Calculations on the (10-10) surface of hexagonal Mn3Cu4Ge2 [P-62m, hexagonal] (12.0 Å thick) with r²SCAN yield a work function φ of 4.36 eV.

With r²SCAN, we obtain for the (110) surface of RhPt2Ni2Al5 [P4/mmm] (8.3 Å film) a work function φ of 4.85 eV.

With vdW-DF2, we obtain for the (110) surface of Pd3AuZn4 [P4/mmm] (10.2 Å film) a work function φ of 4.41 eV.

With HSE06, we obtain for the (001) surface of orthorhombic Mn [Cmcm, orthorhombic] (13.1 Å thick) (remark: doubtful) a work function φ of 4.52 eV. When Mn (I-43m) is measured, the work function is 4.14 eV (contact potential).

Calculations on the (001) surface of orthorhombic YAsTe [Pnma, orthorhombic] (6.0 Å thick) with HSE06 yield a work function φ of 4.52 eV.

Calculations on the (11-20) surface of LuLaO2 [R-3m] (6.7 Å film) with r²SCAN+D4 yield a work function φ of 2.87 eV.

Calculations on a (10-11) film of BaGa3 (about 7 Å thick, with Ge for the outermost Ga) with PBEsol yield a work function φ of 3.53 eV.

Calculations on the (010) surface of monoclinic NbVC [C2/m, monoclinic] (7.5 Å thick) with r²SCAN+D3(BJ)-ATM yield a work function φ of 3.40 eV.

With HSE06, we obtain for the (100) surface of monoclinic PdIn [C2/m, monoclinic] (6.6 Å thick) a work function φ of 4.20 eV.

Calculations on the (100) surface of tetragonal Zr2Ge [I4/mmm, tetragonal] (7.8 Å thick) with r²SCAN+rVV10 yield a work function φ of 3.64 eV.

With PBEsol, we obtain for the (100) surface of La2Mn2O3Se2 [I4/mmm] (8.1 Å film) (remark: not the ground state) a work function φ of 3.34 eV.

With LDA+SOC, we obtain for the (100) surface of tetragonal CeRh2Ge2 [I4/mmm, tetragonal] (6.2 Å thick) a work function φ of 4.20 eV.